First-principles data

1. amorphous form of InGaZnO4, O atom (of a hydroxyl; neighbours Zn at 1.95 Å (which has 4 O), In at 2.11 Å (6 O), In at 2.41 Å (6 O); H at 0.979 Å; 0.98 Å from the defect) at interstitial H (charge +1; as a hydroxyl; nearest metals Zn at 2.3 Å, Zn at 2.5 Å, In at 2.5 Å, In at 2.6 Å and In at 2.8 Å), 1 eV broadening, energy scale calibrated to ZnO's measured peak: LAK with a full core hole on r²SCAN geometries (remark: such values missed their lab check; a learned potential made the glass) O K-edge absorption onset at a cross section of 0.25 Mb 533.51 eV, center of mass of the O K-edge XAS spectrum between 528 and 548 eV 539.62 eV, position of the 1st of 3 absorption peaks at the O K edge 536.1 eV, energy of the 2nd of 3 peaks in the O K-edge XANES 539.3 eV, O K-edge XAS peak energy E_peak (3rd of 3) 543.2 eV
2. amorphous In-Ga-Zn oxide (In:Ga:Zn = 1:1:4), O atom (neighbours Zn at 1.94 Å (which has 4 O), Zn at 1.97 Å (4 O), Zn at 2.13 Å (4 O), In at 2.13 Å (6 O)), defect-free, quenched sample 1, 1 eV broadening, energy scale calibrated to ZnO's measured peak: r²SCAN with half a core hole (remark: such values missed their lab check; a learned potential made the glass) O K-edge absorption onset at a cross section of 0.25 Mb 531.69 eV, center of mass of the O K-edge XAS spectrum between 528 and 548 eV 538.60 eV, position of the 1st of 4 absorption peaks at the O K edge 534.0 eV, energy of the 2nd of 4 peaks in the O K-edge XANES 535.6 eV, O K-edge XAS peak energy E_peak (3rd of 4) 537.4 eV, O K-edge XAS peak position (4th of 4 peaks) 543.4 eV